Relaxed structures from a DFT study of W on Si's site at the 90° Shockley partial in Si (Fd-3m)

They can include metastable forms and reference structures, such as a clean host or a free molecule. Learned potentials proposed many of the starting structures, and made any amorphous part.

The defect in the dipole's cell (Si575W), relaxed in r2SCAN with forces of up to 0.22 eV/Å left:
576
Lattice="18.8433 -18.9121 -0.0004 21.0148 18.9121 -0.0003 0 0 15.3992" pbc="T T T"
Si 16.458 -12.988 0.047
Si 23.085 -12.989 0.045
Si 18.673 -12.202 0.04
Si 25.258 -12.155 0.038
Si 11.941 -9.834 0.033
Si 18.639 -9.843 0
Si 14.177 -9.038 0
Si 9.705 -5.786 0.048
Si 28.779 0.051 0.011
Si 30.75 5.824 0.043
Si 32.971 6.685 0.048
Si 26.265 9.045 0.003
Si 21.789 9.849 -0.001
Si 28.499 9.858 0.034
Si 15.162 12.18 0.024
Si 21.752 12.21 0.037
Si 17.337 13.008 0.036
Si 23.969 12.995 0.048
Si 21.007 -16.15 0.1
Si 16.556 -15.348 0.087
Si 7.475 -6.655 0.052
Si 9.693 -3.369 0.069
Si 31.727 -2.786 0.073
Si 5.062 -2.748 0.109
Si 35.359 2.763 0.097
Si 8.648 2.899 0.129
Si 30.786 3.427 0.06
Si 4.34 3.569 0.102
Si 17.228 15.361 0.085
Si 23.866 15.356 0.091
Si 19.407 16.165 0.094
Si 37.928 -0.39 0.186
Si 2.474 0.403 0.191
Si 35.665 0.404 0.237
Si 31.178 -0.47 0.276
Si 4.732 -0.392 0.26
Si 9.088 0.62 0.534
Si 11.358 0.63 1.426
W 27.007 -1.158 1.586
Si 15.743 -0.394 1.694
Si 24.598 0.443 1.721
Si 26.42 -5.963 1.829
Si 26.396 -3.622 1.844
Si 13.147 -3.47 1.826
Si 19.88 -3.547 1.838
Si 28.725 -2.824 1.769
Si 15.447 -2.739 1.823
Si 22.108 -2.744 1.836
Si 22.371 -0.402 1.804
Si 18.005 0.398 1.76
Si 18.291 2.747 1.82
Si 25.013 2.765 1.837
Si 11.778 2.912 1.785
Si 27.338 3.447 1.813
Si 20.53 3.55 1.836
Si 13.994 3.597 1.805
Si 14.057 5.936 1.843
Si 15.295 -9.837 1.93
Si 21.955 -9.835 1.92
Si 28.524 -9.794 1.862
Si 17.526 -9.056 1.919
Si 24.157 -9.028 1.91
Si 30.739 -6.79 1.857
Si 17.556 -6.693 1.88
Si 24.179 -6.675 1.872
Si 13.085 -5.85 1.881
Si 19.787 -5.905 1.873
Si 32.899 -5.942 1.938
Si 27.36 5.835 1.877
Si 20.638 5.909 1.871
Si 16.261 6.708 1.866
Si 22.873 6.695 1.88
Si 9.688 6.8 1.86
Si 16.281 9.054 1.902
Si 22.903 9.06 1.919
Si 11.908 9.807 1.863
Si 25.136 9.839 1.931
Si 18.478 9.857 1.915
Si 17.695 -16.139 2.019
Si 19.893 -15.347 2.017
Si 13.094 -13.012 1.98
Si 19.791 -12.989 1.971
Si 15.32 -12.208 1.967
Si 21.99 -12.193 1.964
Si 10.818 -9.021 1.959
Si 10.827 -6.617 1.961
Si 6.317 -5.887 1.983
Si 32.81 -3.6 1.986
Si 6.241 -3.514 2.02
Si 34.957 -2.749 2.011
Si 8.462 -2.648 2.03
Si 31.963 2.677 2.017
Si 5.439 2.769 2.037
Si 34.185 3.527 2.014
Si 7.568 3.661 2.041
Si 7.51 5.994 1.968
Si 29.609 6.633 1.956
Si 29.614 9.035 1.96
Si 18.437 12.212 1.954
Si 25.107 12.212 1.967
Si 20.636 13.003 1.966
Si 20.525 15.36 2.01
Si 22.724 16.15 2.022
Si 1.401 -0.401 2.108
Si 34.503 -0.414 2.138
Si 39.006 0.411 2.1
Si 5.801 0.421 2.209
Si 32.166 0.306 2.258
Si 8.083 -0.31 2.393
Si 12.374 -0.302 3.422
Si 27.89 0.339 3.462
Si 14.668 0.408 3.596
Si 29.612 -3.758 3.739
Si 25.422 -2.724 3.745
Si 12.023 -2.644 3.743
Si 19.061 -0.397 3.701
Si 25.67 -0.297 3.69
Si 21.308 0.413 3.724
Si 15.001 2.751 3.722
Si 17.224 3.542 3.748
Si 10.776 3.76 3.736
Si 18.641 -9.84 3.848
Si 25.228 -9.825 3.84
Si 27.425 -9.054 3.792
Si 20.858 -9.044 3.839
Si 14.196 -6.665 3.811
Si 20.889 -6.684 3.8
Si 27.438 -6.733 3.787
Si 29.654 -6.061 3.775
Si 16.45 -5.901 3.799
Si 23.108 -5.874 3.793
Si 16.544 -3.539 3.757
Si 23.192 -3.514 3.753
Si 18.802 -2.75 3.761
Si 28.399 2.64 3.755
Si 21.618 2.762 3.758
Si 23.885 3.55 3.761
Si 17.328 5.899 3.786
Si 23.981 5.911 3.804
Si 10.783 6.065 3.773
Si 13.003 6.74 3.773
Si 19.544 6.7 3.8
Si 26.242 6.659 3.808
Si 13.005 9.061 3.791
Si 19.573 9.059 3.835
Si 21.789 9.849 3.848
Si 15.195 9.853 3.825
Si 21.007 -16.152 3.949
Si 16.553 -15.35 3.936
Si 16.457 -12.989 3.896
Si 23.084 -12.992 3.895
Si 18.673 -12.201 3.889
Si 25.257 -12.159 3.887
Si 11.932 -9.845 3.883
Si 14.17 -9.046 3.851
Si 7.474 -6.655 3.902
Si 9.705 -5.786 3.898
Si 9.693 -3.37 3.919
Si 31.743 -2.873 3.945
Si 35.354 2.76 3.945
Si 30.727 3.388 3.906
Si 30.722 5.801 3.895
Si 32.951 6.669 3.899
Si 26.263 9.044 3.85
Si 28.497 9.857 3.883
Si 15.155 12.193 3.86
Si 21.752 12.21 3.886
Si 17.333 13.01 3.881
Si 23.969 12.994 3.897
Si 17.222 15.363 3.928
Si 23.866 15.355 3.939
Si 19.402 16.165 3.937
Si 5.062 -2.749 3.958
Si 37.895 -0.393 4.008
Si 2.474 0.401 4.038
Si 35.613 0.394 4.044
Si 8.65 2.899 3.979
Si 4.34 3.567 3.951
Si 4.733 -0.393 4.109
Si 31.249 -0.597 4.31
Si 9.09 0.62 4.384
Si 28.997 -0.604 5.247
Si 11.361 0.631 5.277
Si 28.643 -2.887 5.645
Si 15.736 -0.394 5.55
Si 17.995 0.4 5.622
Si 24.57 0.402 5.625
Si 11.779 2.912 5.636
Si 28.524 -9.798 5.715
Si 30.742 -6.79 5.712
Si 17.557 -6.694 5.728
Si 24.164 -6.691 5.722
Si 13.083 -5.852 5.731
Si 19.789 -5.904 5.722
Si 26.364 -5.913 5.69
Si 26.435 -3.572 5.67
Si 13.144 -3.472 5.678
Si 19.889 -3.548 5.687
Si 15.444 -2.74 5.676
Si 22.122 -2.74 5.685
Si 22.339 -0.392 5.661
Si 18.29 2.748 5.672
Si 24.975 2.744 5.683
Si 27.281 3.473 5.685
Si 13.996 3.597 5.656
Si 20.529 3.551 5.687
Si 14.058 5.935 5.694
Si 20.637 5.911 5.722
Si 27.341 5.855 5.74
Si 16.262 6.71 5.713
Si 22.871 6.7 5.732
Si 9.689 6.798 5.71
Si 16.28 9.057 5.746
Si 11.908 9.807 5.714
Si 13.092 -13.015 5.827
Si 19.787 -12.994 5.82
Si 15.319 -12.209 5.815
Si 21.984 -12.199 5.813
Si 15.294 -9.838 5.779
Si 21.948 -9.844 5.769
Si 17.526 -9.056 5.768
Si 10.814 -9.024 5.809
Si 24.143 -9.036 5.759
Si 10.825 -6.619 5.812
Si 32.915 -5.972 5.802
Si 6.317 -5.887 5.832
Si 7.51 5.992 5.818
Si 29.598 6.629 5.809
Si 29.61 9.033 5.81
Si 22.901 9.062 5.77
Si 25.136 9.839 5.78
Si 18.479 9.856 5.764
Si 18.436 12.212 5.801
Si 25.107 12.212 5.816
Si 20.635 13.003 5.814
Si 17.692 -16.143 5.866
Si 19.89 -15.351 5.865
Si 32.836 -3.641 5.857
Si 6.241 -3.515 5.87
Si 34.969 -2.754 5.863
Si 8.463 -2.648 5.88
Si 1.389 -0.404 5.946
Si 38.985 0.405 5.93
Si 31.954 2.665 5.86
Si 5.439 2.768 5.886
Si 34.177 3.525 5.859
Si 7.568 3.66 5.891
Si 20.523 15.36 5.855
Si 22.723 16.148 5.869
Si 34.583 -0.409 6.018
Si 5.803 0.421 6.057
Si 8.084 -0.31 6.242
Si 32.295 0.317 6.171
Si 12.373 -0.302 7.275
Si 28.047 0.313 7.279
Si 25.752 -0.399 7.459
Si 14.667 0.408 7.452
Si 27.422 -9.046 7.638
Si 27.425 -6.725 7.616
Si 29.644 -6.048 7.619
Si 16.452 -5.901 7.648
Si 23.096 -5.888 7.643
Si 29.649 -3.743 7.585
Si 16.548 -3.538 7.606
Si 23.198 -3.533 7.607
Si 18.808 -2.75 7.609
Si 25.416 -2.738 7.584
Si 12.022 -2.644 7.595
Si 19.059 -0.396 7.562
Si 21.301 0.416 7.588
Si 28.404 2.653 7.602
Si 15.003 2.751 7.574
Si 21.609 2.763 7.615
Si 17.226 3.544 7.601
Si 23.875 3.545 7.615
Si 10.775 3.759 7.586
Si 17.328 5.902 7.637
Si 10.782 6.065 7.624
Si 13.002 6.739 7.623
Si 13.005 9.059 7.641
Si 16.457 -12.988 7.745
Si 23.084 -12.992 7.743
Si 18.672 -12.202 7.738
Si 25.257 -12.158 7.736
Si 11.931 -9.847 7.732
Si 18.639 -9.842 7.698
Si 25.227 -9.824 7.687
Si 14.17 -9.046 7.7
Si 20.853 -9.049 7.689
Si 14.197 -6.666 7.66
Si 20.883 -6.691 7.651
Si 9.704 -5.786 7.749
Si 30.721 5.798 7.744
Si 23.976 5.909 7.655
Si 19.546 6.699 7.653
Si 26.232 6.671 7.67
Si 32.952 6.667 7.747
Si 19.574 9.058 7.686
Si 26.258 9.052 7.706
Si 15.2 9.838 7.679
Si 21.79 9.848 7.7
Si 28.496 9.858 7.734
Si 15.168 12.172 7.721
Si 21.752 12.209 7.735
Si 17.34 13.005 7.734
Si 23.97 12.989 7.749
Si 21.007 -16.152 7.796
Si 16.555 -15.348 7.784
Si 7.473 -6.655 7.753
Si 9.692 -3.37 7.77
Si 31.775 -2.88 7.805
Si 5.061 -2.75 7.806
Si 35.358 2.761 7.793
Si 8.649 2.898 7.828
Si 30.733 3.382 7.758
Si 4.34 3.567 7.799
Si 17.232 15.357 7.78
Si 23.866 15.352 7.788
Si 19.41 16.162 7.788
Si 37.93 -0.392 7.87
Si 2.471 0.401 7.877
Si 35.668 0.402 7.918
Si 4.73 -0.394 7.952
Si 31.32 -0.603 8.187
Si 9.087 0.619 8.235
Si 29.066 -0.618 9.14
Si 11.356 0.629 9.128
Si 15.74 -0.394 9.407
Si 24.69 0.406 9.409
Si 26.371 -5.924 9.539
Si 26.437 -3.588 9.505
Si 13.147 -3.471 9.528
Si 19.899 -3.54 9.536
Si 28.65 -2.899 9.487
Si 15.449 -2.74 9.527
Si 22.134 -2.735 9.528
Si 22.424 -0.387 9.48
Si 18 0.399 9.482
Si 18.292 2.748 9.527
Si 24.988 2.75 9.533
Si 11.778 2.911 9.485
Si 20.533 3.55 9.548
Si 27.29 3.475 9.543
Si 13.994 3.597 9.506
Si 14.057 5.936 9.544
Si 15.297 -9.835 9.629
Si 21.949 -9.844 9.618
Si 28.521 -9.792 9.563
Si 17.528 -9.053 9.618
Si 24.144 -9.037 9.608
Si 30.738 -6.785 9.555
Si 17.56 -6.69 9.578
Si 24.166 -6.694 9.569
Si 32.917 -5.98 9.65
Si 13.085 -5.852 9.581
Si 19.792 -5.899 9.571
Si 20.638 5.909 9.578
Si 27.348 5.854 9.59
Si 16.262 6.708 9.567
Si 22.875 6.691 9.59
Si 9.686 6.802 9.559
Si 16.282 9.053 9.603
Si 22.903 9.057 9.623
Si 11.905 9.811 9.561
Si 25.138 9.83 9.643
Si 18.48 9.855 9.615
Si 17.699 -16.14 9.714
Si 19.895 -15.348 9.714
Si 13.096 -13.012 9.676
Si 19.789 -12.993 9.668
Si 15.322 -12.206 9.664
Si 21.986 -12.198 9.662
Si 10.816 -9.023 9.659
Si 10.827 -6.618 9.661
Si 6.316 -5.888 9.683
Si 32.859 -3.651 9.712
Si 6.239 -3.515 9.72
Si 34.986 -2.756 9.717
Si 8.46 -2.648 9.73
Si 31.966 2.662 9.713
Si 5.437 2.769 9.735
Si 34.186 3.528 9.707
Si 7.566 3.661 9.74
Si 7.509 5.993 9.667
Si 29.603 6.631 9.659
Si 29.612 9.035 9.659
Si 18.441 12.209 9.653
Si 25.107 12.206 9.673
Si 20.638 13.002 9.665
Si 20.527 15.358 9.707
Si 22.726 16.149 9.719
Si 1.409 -0.401 9.798
Si 39.019 0.411 9.784
Si 34.618 -0.407 9.874
Si 5.796 0.42 9.905
Si 32.337 0.32 10.044
Si 8.078 -0.311 10.091
Si 12.369 -0.302 11.124
Si 28.104 0.305 11.177
Si 25.808 -0.41 11.282
Si 14.662 0.408 11.301
Si 29.651 -3.744 11.436
Si 25.429 -2.743 11.42
Si 12.021 -2.645 11.443
Si 19.098 -0.399 11.406
Si 21.366 0.404 11.42
Si 15 2.751 11.424
Si 10.774 3.759 11.434
Si 18.643 -9.838 11.547
Si 25.228 -9.824 11.537
Si 14.173 -9.043 11.55
Si 20.857 -9.046 11.538
Si 27.422 -9.044 11.491
Si 14.2 -6.663 11.51
Si 20.887 -6.688 11.499
Si 27.426 -6.722 11.469
Si 29.645 -6.047 11.468
Si 16.455 -5.899 11.499
Si 23.101 -5.885 11.489
Si 16.555 -3.536 11.457
Si 23.207 -3.529 11.452
Si 18.818 -2.749 11.46
Si 28.424 2.648 11.457
Si 21.631 2.756 11.469
Si 17.223 3.543 11.452
Si 23.901 3.534 11.478
Si 17.327 5.901 11.489
Si 23.988 5.899 11.512
Si 10.782 6.064 11.47
Si 26.253 6.633 11.544
Si 13.001 6.743 11.472
Si 19.543 6.701 11.504
Si 13.004 9.064 11.489
Si 19.573 9.06 11.538
Si 15.199 9.844 11.533
Si 21.789 9.85 11.55
Si 21.006 -16.152 11.648
Si 16.565 -15.343 11.632
Si 16.463 -12.983 11.594
Si 23.084 -12.992 11.594
Si 18.677 -12.198 11.588
Si 25.256 -12.158 11.586
Si 11.934 -9.843 11.582
Si 7.473 -6.657 11.602
Si 9.704 -5.787 11.598
Si 9.691 -3.371 11.619
Si 31.783 -2.885 11.643
Si 35.372 2.767 11.64
Si 30.747 3.391 11.607
Si 30.728 5.802 11.593
Si 32.958 6.671 11.597
Si 26.267 9.028 11.567
Si 28.497 9.855 11.585
Si 15.167 12.18 11.576
Si 21.752 12.211 11.587
Si 17.343 13.003 11.583
Si 23.968 12.995 11.599
Si 17.238 15.354 11.634
Si 23.865 15.356 11.64
Si 19.415 16.162 11.64
Si 5.061 -2.748 11.658
Si 37.959 -0.39 11.715
Si 2.471 0.401 11.737
Si 8.647 2.899 11.678
Si 4.339 3.567 11.65
Si 4.73 -0.392 11.809
Si 35.715 0.412 11.757
Si 31.341 -0.608 12.029
Si 9.084 0.62 12.084
Si 11.354 0.631 12.977
Si 29.122 -0.597 13.063
Si 15.746 -0.394 13.247
Si 24.731 0.41 13.213
Si 28.65 -2.879 13.331
Si 22.452 -0.396 13.346
Si 18.011 0.398 13.315
Si 11.776 2.912 13.335
Si 28.526 -9.798 13.407
Si 30.743 -6.781 13.402
Si 17.565 -6.687 13.429
Si 24.165 -6.69 13.418
Si 13.085 -5.851 13.43
Si 19.799 -5.898 13.422
Si 26.365 -5.906 13.384
Si 26.438 -3.561 13.359
Si 13.146 -3.471 13.376
Si 19.91 -3.539 13.388
Si 15.448 -2.739 13.373
Si 22.153 -2.742 13.385
Si 18.294 2.747 13.372
Si 25.029 2.747 13.404
Si 20.534 3.548 13.391
Si 13.992 3.598 13.355
Si 14.055 5.937 13.392
Si 20.639 5.909 13.423
Si 16.26 6.709 13.417
Si 22.873 6.697 13.434
Si 9.689 6.798 13.407
Si 11.907 9.814 13.412
Si 13.107 -13.001 13.526
Si 19.788 -12.993 13.52
Si 15.331 -12.199 13.513
Si 21.986 -12.197 13.513
Si 15.302 -9.829 13.479
Si 21.949 -9.843 13.468
Si 10.817 -9.023 13.509
Si 17.533 -9.049 13.468
Si 24.145 -9.035 13.456
Si 10.827 -6.618 13.51
Si 32.915 -5.961 13.506
Si 6.317 -5.887 13.533
Si 27.361 3.376 13.459
Si 27.375 5.791 13.471
Si 7.51 5.994 13.518
Si 29.61 6.627 13.513
Si 29.613 9.032 13.509
Si 16.281 9.054 13.453
Si 22.903 9.061 13.47
Si 25.136 9.839 13.484
Si 18.478 9.857 13.466
Si 18.438 12.211 13.506
Si 25.107 12.212 13.518
Si 20.636 13.004 13.517
Si 17.695 -16.14 13.568
Si 19.893 -15.349 13.566
Si 32.838 -3.627 13.572
Si 6.24 -3.514 13.57
Si 34.98 -2.756 13.564
Si 8.461 -2.648 13.58
Si 31.992 2.684 13.554
Si 5.438 2.77 13.586
Si 34.203 3.543 13.553
Si 7.567 3.662 13.591
Si 20.526 15.361 13.562
Si 22.725 16.151 13.573
Si 1.401 -0.4 13.658
Si 34.667 -0.402 13.697
Si 39.005 0.41 13.651
Si 32.422 0.35 13.835
Si 5.799 0.422 13.758
Si 8.08 -0.31 13.943
Si 12.372 -0.302 14.97
Si 14.667 0.408 15.144
Si 19.09 -0.398 15.244
Si 25.656 -0.406 15.174
Si 27.429 -9.053 15.334
Si 27.447 -6.731 15.286
Si 29.659 -6.049 15.321
Si 16.456 -5.897 15.348
Si 23.095 -5.9 15.343
Si 29.638 -3.744 15.272
Si 23.184 -3.552 15.33
Si 16.552 -3.535 15.303
Si 25.403 -2.767 15.295
Si 18.813 -2.748 15.303
Si 12.022 -2.644 15.292
Si 21.351 0.41 15.26
Si 15.001 2.751 15.271
Si 21.628 2.76 15.312
Si 17.224 3.543 15.298
Si 23.894 3.543 15.32
Si 10.774 3.76 15.286
Si 17.327 5.9 15.336
Si 10.782 6.065 15.322
Si 13.001 6.741 15.322
Si 13.004 9.061 15.338
Si 25.23 -9.819 15.385
Si 20.853 -9.052 15.389
Si 14.202 -6.659 15.36
Si 20.881 -6.697 15.354
Si 28.565 2.506 15.37
Si 23.986 5.907 15.351
Si 19.544 6.7 15.35
Si 26.244 6.66 15.366
Si 19.573 9.059 15.386
Si 15.198 9.844 15.382
